Computed values

Ir-for-Cu substitution in amorphous Cu50Zr50, mean over sites; RPBE on r²SCAN geometries (remark: not checked against measurements; a learned potential made the glass; sites were chosen for an easy hop of the host's atom); solute–vacancy binding energy for an adjacent Cu vacancy (positive = attraction): 0.15 eV; jump barrier into an adjacent copper vacancy: 1.03 eV
Al-for-Cu substitution in amorphous Cu50Ta50, mean over sites; PBEsol on r²SCAN geometries (remark: not checked against measurements; a learned potential made the glass; only 2 sites gave a value; sites were chosen for an easy hop of the host's atom); solute–vacancy binding energy for an adjacent Cu vacancy (positive = attraction): 0.10 eV; jump barrier into an adjacent copper vacancy: 0.60 eV
W-for-Cu substitution in amorphous Cu50Ta50, mean over sites; RPBE on r²SCAN geometries (remark: not checked against measurements; a learned potential made the glass; only 1 site gave a value; sites were chosen for an easy hop of the host's atom); solute–vacancy binding energy for an adjacent Cu vacancy (positive = attraction): -0.13 eV; jump barrier into an adjacent copper vacancy: 1.07 eV
Mg on Cu's site in amorphous Cu50Ta50, mean over sites; RPBE on r²SCAN geometries (remark: not checked against measurements; a learned potential made the glass; only 2 sites gave a value; sites were chosen for an easy hop of the host's atom); solute–vacancy binding energy for an adjacent Cu vacancy (positive = attraction): 0.29 eV